{"compound": "Mg₂LaCa", "space_group": "#123", "method": "r2SCAN", "absorption of a small sphere in water (400 to 700 nm) [μm²/μm³]": 24, "absorption of a small sphere in water (700 to 1350 nm) [μm²/μm³]": 6.2}
{"compound": "Ce3AlCrS7", "space_group": "P63", "method": "r2SCAN", "net moment [μB/atom]": 0.58}
{"compound": "Bi₄Pd₂Sr₃", "space_group": "#12", "method": "r2SCAN+rVV10", "mean Bader basin volume (Sr) [Å³]": 21.1, "mean Bader basin volume (Pd) [Å³]": 28.3, "mean Bader basin volume (Bi) [Å³]": 39.2}
{"compound": "Au₂RhLa₃", "space_group": "#12", "method": "r2SCAN", "states at Fermi level with spin-orbit coupling [per eV per atom]": 0.56}
{"compound": "Cu₃LiS₂", "space_group": "#72", "method": "HSE06", "computed least direct gap [eV]": 2.15, "computed band gap with spin-orbit coupling [eV]": 2.14}
{"compound": "ZnNb₄Ta", "space_group": "#123", "method": "r2SCAN", "nearest neighbours (Nb–Zn) [Å]": 2.78, "nearest neighbours (Nb–Nb) [Å]": 2.83, "nearest neighbours (Ta–Nb) [Å]": 2.88}
{"compound": "C16H10HgN4O2", "space_group": "P-1", "method": "r2SCAN+rVV10", "electrons per atom (filled shells, N 2p)": 3.6, "band centre from the valence band top (filled shells, N 2p) [eV]": -4.77, "electrons per atom (filled shells, H 1s)": 0.7, "band centre from the valence band top (filled shells, H 1s) [eV]": -6.02}
{"compound": "Ca2Cu2Ga", "space_group": "C2/c", "method": "r2SCAN", "reflectance (450 nm) [%]": 61, "reflectance (550 nm) [%]": 65, "reflectance (633 nm) [%]": 67, "reflectance (650 nm) [%]": 68}
{"compound": "Al₉Fe₂Ca", "space_group": "#191", "method": "r2SCAN", "states at the Fermi level [per eV per atom]": 0.13}
{"compound": "RhIrZn2", "space_group": "Cm", "method": "r2SCAN", "resistivity times mean free path along worst axis [×10⁻¹⁶ Ω m²]": 25.4}
{"compound": "Al₅Mn₂Ta", "space_group": "#139", "method": "r2SCAN", "reflectance (450 nm) [%]": 51, "reflectance (550 nm) [%]": 53, "reflectance (633 nm) [%]": 55, "reflectance (650 nm) [%]": 55}
{"compound": "IrBa₃TlO₆", "space_group": "#167", "method": "HSE06", "computed least direct gap [eV]": 1.31, "computed band gap with spin-orbit coupling [eV]": 1.17, "computed least direct gap with spin-orbit coupling [eV]": 1.22}
{"compound": "VU₃Tl₃Se₈", "space_group": "#166", "method": "r2SCAN+rVV10", "volume [Å³/atom]": 29.8}
{"compound": "La3Y2Co2", "space_group": "C2/m", "method": "r2SCAN", "energy of formation [eV/atom]": 0.01}
{"compound": "BaSr3Ni2", "space_group": "C2/m", "method": "r2SCAN+rVV10", "mean Bader basin volume (Ba) [Å³]": 43.0, "mean Bader basin volume (Sr) [Å³]": 40.7, "mean Bader basin volume (Ni) [Å³]": 32.0}
{"compound": "Ca3Pt2Ag", "space_group": "Cmmm", "method": "r2SCAN", "volume [Å³/atom]": 22.0}